DFT results

When TiTaRu2 (Fm-3m) (at 3 GPa) is calculated with DFT-PBE, the lowest zone-centre optic mode frequency (negative when imaginary) is 164.7 1/cm. We ran DFT (r2SCAN) on a nanosheet of NbWS4 (under an in-plane biaxial strain of +0.8%) and found that its work function Φ is 6.1 eV. When Ni4AgCuSn2 (Pm) (+3% shear strain between [001] and [010]) is calculated with DFT-PBEsol, the calculated band gap is 0.0 eV. When SnSi3O8 (Immm) is calculated with DFT-PBE, the orientationally averaged effective hole mass (harmonic average) is 1.397 m0, the modulus of rigidity (Hill average) is 141.8 GPa, the E_Hill is 353.6 GPa, the Poisson's ratio (Voigt–Reuss–Hill average) is 0.246 and the polycrystalline longitudinal sound velocity is 9.186 km s⁻¹.